With PET-OMAD-S (machine-learned potential), we obtain for a 2D sheet of ordered In₂Te₂.₅S₀.₅ (remark: doubtful: the cell and its end members may not have kept one structure) a mixing energy relative to isostructural In₂S₃ and In₂Te₃ sheets of 45.94 meV atom⁻¹.